Simulation summary

PBEsol, harmonic gives K2Sr(OH)2Se·6H2O (space group P4mm, no. 99) a lowest zone-centre optic phonon wavenumber calculated with PBEsol (negative when imaginary) of 34 cm⁻¹, an ω_max(Γ) (PBEsol, no NAC) of 3697 cm⁻¹, a lowest phonon frequency at cell-doubling q-points (PBEsol, negative if imaginary) of -29 cm⁻¹, a largest imaginary phonon frequency from PBEsol (shown as negative, 0 if none) of -29 cm⁻¹ and a PBEsol highest phonon frequency ω_max of 3698 cm⁻¹.
PBEsol, harmonic predicts that BaBe2N2 (space group I4/mcm, no. 140) has a lowest zone-centre optic phonon wavenumber calculated with PBEsol (negative when imaginary) of 85 cm⁻¹, an ω_max(Γ) (PBEsol, no NAC) of 1007 cm⁻¹, a lowest phonon frequency at cell-doubling q-points (PBEsol, negative if imaginary) of 75 cm⁻¹, a largest imaginary phonon frequency from PBEsol (shown as negative, 0 if none) of 0 cm⁻¹, a PBEsol highest phonon frequency ω_max of 1045 cm⁻¹ and a PBEsol mean phonon frequency ⟨ω⟩ of 477 cm⁻¹.